{"formula": "low-density a-InGaZnO4 (ρ = 4.75 g/cm³)", "case": "O atom (bonded to 2 In, 1 Ga and 1 Zn; 3.51 Å from the defect) at an O vacancy (charge 0; the missing O was bonded to 2 In and 1 Ga; nearest metals Ga at 1.9 Å, In at 1.9 Å, In at 2.4 Å, Zn at 3.3 Å and Zn at 3.4 Å)", "xc": "DFT (r2SCAN)", "remark": "not checked against measurements; a learned potential made the glass; the structure isn't a minimum in HSE06; with the core hole its sign may differ", "initial-state chemical shift of the O 1s binding energy from its mean in the defect-free film [eV]": 0.56, "initial-state contribution to the O 1s binding energy shift, referenced to the same atom with no defect present [eV]": 0.42}